bare Ge(100), with buckled dimers (p(2×2)), band of the Mo-Ge stretch of Ge bonded to three Ge and Mo (mixed with the motion of the slab's own bonds; one mode per cell) at the reacting site after the step MoO2Cl* → MoO2* + Cl* (earlier: MoO2Cl2 dissociates at its bond to Cl), 1.3 nm² cell / DFT-PBEsol (remark: the product may have lower forms) / band position (harmonic approximation) 314 cm-1
diamond-structure Si (Fd-3m) in which Cd replaces 0.781% of the atoms (N_Cd = 3.9×10²⁰ cm⁻³), neutral dopants on a regular lattice, r2SCAN cell of the dopant-free crystal, SOC off / DFT-r2SCAN (remark: not checked against measurements; its carriers are neither clearly free nor bound) / doping-induced conduction band edge shift (aligned at the host cores) 0.035 eV / fraction of spectral weight preserved at the conduction band edge 98 % / proportion of the CBM wavefunction residing on Cd 0.6 % / minority-spin CBM minus majority-spin CBM 0.008 eV
Ce-doped polar orthorhombic HfO2 (Pca2₁) with Ce on 12.5% of cation sites, biaxially strained (+2%) (001) film, single Hf28Ce4O64 SQS, coherent polarization reversal, O-crossing path through Pbcm (cation planes traversed) / r2SCAN+rVV10 / average volume per cation in the transition-state structure 33.88 Å^3 / computed E_gap (at the transition state) 1.92 eV
reaction Al(N(CH3)2)2(iPr-amd)* → Al(N(CH3)2)2* + iPr-amd* on Al/Cu-terminated θ-CuAl2(101), iPr-amd: N,N'-diisopropylacetamidinate / optB88-vdW//rev-vdW-DF2 (remark: this method puts whole depositions too far uphill) / energy change of the surface reaction, each species adsorbed on its own 0.21 eV
B3 AlAs, O dopant on an As site, charge +1, C3v symmetry, local vibrational mode: the 4th highest of 5, in a phonon gap / DFT-r2SCAN (remark: its lab check passed, but had no case like this; the structure may be metastable in r2SCAN) / harmonic wavenumber ν̃ 269 cm-1 / ¹⁸O-labelled mode wavenumber in the harmonic approximation (label replacing the ¹⁶O of the defect) 260 cm-1
transition state in the aqueous cleavage of the Si-Cl bond of Si(SiH3)3-Cl (a cluster model of silicon after a halogen's etch) by HF, no further explicit waters, etchant at 1 mol/L, direct path with no adduct; at this point: Si-F forms, Si-Cl breaks and H transfer / B3LYP-D4/C-PCM / length of the Si–Cl bond to the leaving group 2.698 Å / magnitude of the imaginary wavenumber 231 cm-1 / d(Si–F) of the forming bond 2.237 Å / attack angle relative to the bond to the leaving group 65 °
the reaction AlH(CH3)Cl* → AlH(CH3)* + Cl* on Al-terminated NiAl(100) / harmonic transition-state theory on optB88-vdW//rev-vdW-DF2 (remark: the same calculation in rev-vdW-DF2 missed its lab check on barriers) / log10 of the forward rate coefficient in s⁻¹ at 200 °C 11.4 / log10 of the forward rate coefficient in s⁻¹ at 300 °C 11.7 / log10 of the forward rate coefficient in s⁻¹ at 400 °C 11.9 / log10 of the reverse reaction rate per site in s⁻¹ at unit coverages and 300 °C 9.1 / log10 of the reaction probability per gas-surface collision at 300 °C 0.0
amorphous In-Zn-O with In:Zn = 2:1, O atom (bonded to 2 In and 1 Zn; 3.10 Å from the defect) at interstitial H (charge +1; as a hydroxyl; nearest metals In at 2.6 Å, In at 2.7 Å, In at 3.0 Å, In at 3.1 Å and In at 3.1 Å) / DFT-r2SCAN (remark: such values missed their lab check; a learned potential made the glass; includes a lasting rearrangement of the glass) / ¹⁷O NMR quadrupolar coupling parameter C_Q 2.67 MHz / asymmetry parameter η of the electric field gradient tensor 0.89